Simulation summary

amorphous InGaZnO4 of low density (5.24 g/cm³), O atom (bonded to 1 In, 1 Ga and 1 Zn; 4.00 Å from the defect) at interstitial H (charge -1; as a hydroxyl; nearest metals Zn at 2.5 Å, In at 2.7 Å, Zn at 2.7 Å, Ga at 3.0 Å and Zn at 3.2 Å) by HSE06 on r2SCAN geometries (remark: such values missed their lab check; a learned potential made the glass; metals trap two of the electrons, and in HSE06 such forms are almost never as stable as charge +1; includes a lasting rearrangement of the glass) → quadrupole coupling C_Q of ¹⁷O 4.67 MHz